First-principles data

Task: estimate the DFT (PBE) result for NaAuCu2Hg2I8 (space group F222, orthorhombic).
Answer: mean Na–neighbor distance (4 nearest neighbors) 3.008 Å

Task: estimate the DFT (PBEsol) result for NaBO2 (space group P21/c).
Answer: mean Na–neighbor distance (4 nearest neighbors) 2.313 Å

Q: What does DFT (PBEsol) give for NaLiCu2O2 (space group Immm, orthorhombic)?
A: The mean Na–neighbor distance (4 nearest neighbors) is 2.268 Å.